When a Cu-for-Ge substitution in D019 Fe3Ge (1 in 6) is calculated with DFT-HSE06, the density of states within about 0.4 eV of the Fermi level is 0.342 states/eV per atom, the spin polarisation near the Fermi level is -38.32 %, the net spin moment of the cell is 53.39 μB and the largest spin moment on one atom is 3.123 μB.
We ran DFT (LDA) on Ru substituting for Nb in Nb4O5 (P42/nmc) (1 in 16) (remark: doubtful: it includes the strain energy of another functional's geometry) and found that its substitution energy is 3.56 eV.
When the (110) facet of Ba2Ti3Se8 (C2/m, #12) (13.2 Å film) is calculated with sX-LDA, the calculated band gap is 1.49 eV.
We ran DFT-r2SCAN on a Cl-for-O substitution (next to 2 In and 1 Ir) in IrInO4 (P2_1/c, #14) (1 in 16) and found that its substitution energy is 1.95 eV.
When SrCu3Ge2 (C2/m, #12) is calculated with WC, the density of states within about 0.4 eV of the Fermi level is 0.397 states/eV per atom.
When F substituting for P in MoP (P3m1) (1 in 18) is calculated with DFT-HSE06, the substitution energy is 1.59 eV.
We ran BEEF-vdW on a Fe-for-Si substitution in orthorhombic SiS2 (1 in 16) and found that its net spin moment of the cell is 4 μB and its largest spin moment on one atom is 2.950 μB.
When a Ti-for-Nb substitution (site 2 of 4) in TaNb7As3P5 (C2, #5) (1 in 14) is calculated with DFT-r2SCAN, the lattice constant a is 10.67 Å, the lattice constant b is 11.58 Å, the lattice constant c is 4.782 Å, the mean distance from the doped site to its 6 nearest neighbours is 2.556 Å and the change in volume per atom is -0.083 %.
We ran DFT-PBEsol on a Lu-for-U substitution in UPt2Si2 (Fmmm, #69) (1 in 6) and found that its lattice constant a is 5.547 Å, its lattice constant b is 5.818 Å, its lattice constant c is 10.22 Å, its mean distance from the doped site to its 16 nearest neighbours is 3.148 Å and its change in volume per atom is -0.105 %.
When a neutral Pt-on-Pd antisite in PtPdSi (P4/nmm, #129) (24-atom cell, from the pure elements) is calculated with optB88-vdW (remark: doubtful: it includes the strain energy of another functional's geometry), the formation energy is 0.14 eV.
We ran DFT-r2SCAN on a Pt-for-Cu substitution in Cu3AsS4 (P-43m, #215) (1 in 12) and found that its density of states within about 0.4 eV of the Fermi level is 0.335 states/eV per atom.
When a Sb-for-Ta substitution (site 1 of 3) in 4H(a)-TaSe2 (1 in 12) is calculated with SevenNet-0 (machine-learned potential) (remark: doubtful: it includes the strain energy of another functional's geometry), the substitution energy is 2.27 eV.
When the (10-10) surface of Nb2Ru (P-3m1) (3.9 Å film) is calculated with AM05, the density of states within about 0.2 eV of the Fermi level is 1.383 states/eV per atom.
We ran DFT-r2SCAN on a neutral Sn-on-Pd antisite (site 2 of 5) in NbPd12Sn3 (P4/mmm, #123) (32-atom cell) and found that its mean outward shift of the defect site's first shell of neighbours is -0.001 Å and its largest shift of a host atom is 0.033 Å.
When K2Cd2F2Br3Cl (Pm, #6) is calculated with DFT-HSE06, the volume is 29.3 Å³ per atom.
We ran mBEEF on Sr substituting for Y (12-fold site) in Y4CuIn (P21/m) (1 in 16) and found that its density of states within about 0.4 eV of the Fermi level is 0.912 states/eV per atom.